Computed values

Within r2SCAN+rVV10, NaBa₂La₅Zn₁₆Al₈ [P4/mmm] is found to have an elongation ratio of the Wulff shape of 1, a particle flatness (Wulff model) of 3.81, a percentage area of the main crystallographic form in the equilibrium habit of 65 %, a Wulff-averaged surface energy of 0.59 J m-2, a formation energy at a particle size of 5 nm of -0.255 eV atom⁻¹ and a Wulff crystal sphericity of 0.69. Within derived from HSE06, and from the study of doping limits (r2SCAN+rVV10, against HSE06's band edges), Al2Te3 [Cc] is found to have an energy difference between the n-type and p-type doping limits of 2.07 eV. Within HSE, Na₃VSe₄ [I-42d] is found to have a calculated electronic band gap of 1.9 eV. Within r²SCAN, wadeite-type K₂HfSi₃O₉ is found to have a shear modulus of 43 GPa and a Young's modulus E of 108 GPa.